Simulation summary

## MoNi2 [P6/mmm, No. 191]
EAM (force field) results
volume: 13 Å³ per atom

## LaCu2AsP [I4mm, No. 107], using the LaRu2AsP cell parameters
r2SCAN results
c-axis resistivity scaling figure of merit (ρ_0λ): 12.14 10⁻¹⁶ Ω m²

## CsYTe2 [P6_3/mmc, No. 194]
PBEsol results
single-crystal elastic constant C13: 19.22 GPa
single-crystal elastic constant C33: 55.71 GPa
single-crystal elastic constant C44: 19.92 GPa
isotropic Poisson ratio (VRH): 0.258
v_L (polycrystal): 3.146 km s⁻¹
v_t (polycrystal): 1.797 km s⁻¹

## Ge3Si [P-4m2, No. 115], at p = 8 GPa
r2SCAN results
volume: 20 Å³ per atom

## VHfNbC3 [P-3m1, No. 164]
PET-OMAD-S (machine-learned potential) results
formation energy: -0.7 eV atom⁻¹

## YGaCO [R-3m, No. 166]
LDA results
calculated bandgap: 0.8 eV

## Li2ZnSiS4 [I-4, No. 82]
r2SCAN+D3(BJ)-ATM results
remark: doubtful: it includes the strain energy of another functional's geometry
formation energy: -1.2 eV atom⁻¹

## Zr3Nb3N4 [R32, No. 155]
SG4 results
DOS within ~0.2 eV of E_F: 0.514 states/eV per atom